First-principles data

Crystal	Space group	System	Method	Remark	Result
Cd₂MgSSe₂ (010)	Cmc2₁, #36	slab thickness = 7.3 Å	DFT (r2SCAN)	-	ionization potential 6.22 eV
CGaHf₂	R3m, #160	neutral gallium-on-carbon antisite, 28-atom host supercell	MS1	-	density of states within about 0.4 eV of the Fermi level 0.411 states/eV per atom
AlInSe₃	Cmc2₁, #36	neutral indium-on-aluminum antisite, 30-atom host supercell	GW (G₀W₀@r2SCAN)	-	theoretical widest gap near the Fermi level 1.974 eV; theoretical gap between filled and empty levels 1.974 eV
magnesium cyanamide	R3̄m, #166	selenium incorporated on the magnesium sublattice, doped with 6.25% selenium	hybrid DFT (HSE06)	-	lattice constant a 3.298 Å; lattice constant c 14.09 Å; mean distance from the doped site to its 6 nearest neighbours 2.435 Å; change in volume per atom 1.957 %
MoS₈SnW₂	Pmm2, #25	-	rev-vdW-DF2	-	density of states within about 0.4 eV of the Fermi level 0.220 states/eV per atom
GaIrO₆Sr (112̄0)	P312, #149	slab thickness = 10.3 Å	DFT-PBEsol	doubtful: the gap is so narrow that the bands may be crossed or inverted	theoretical smallest direct gap 0.089 eV
As₂Ni₅ (010)	Ibam, #72	slab thickness = 11.2 Å	DFT-PBEsol	-	surface energy 1.78 J/m2
fluorite neptunium dioxide (110)	-	slab thickness = 3.8 Å	hybrid DFT (HSE06)	-	largest spin moment on one atom 2.978 μB
ordered Mg₀.₂Hg₀.₈Se	F222, #22	sulfur incorporated on the selenium sublattice (site 1 of 3), 1 out of 15	DFT (r2SCAN)	-	theoretical gap between filled and empty levels 0.000 eV
F₅FeH₂K₂O	C2/c, #15	neutral vacancy on the fluorine sublattice (site 3 of 3), 44-atom host supercell	DFT-PBEsol	-	theoretical widest gap near the Fermi level 1.319 eV; theoretical gap between filled and empty levels 0.000 eV
Al₅MgPt	P4/mmm, #123	-	hybrid DFT (HSE06)	-	density of states within about 0.4 eV of the Fermi level 0.283 states/eV per atom
Nb₃Pt₂V₃ (101̄0)	R32, #155	slab thickness = 10.1 Å	vdW-DF	doubtful: it includes the strain energy of another functional's geometry	surface energy 2.45 J/m2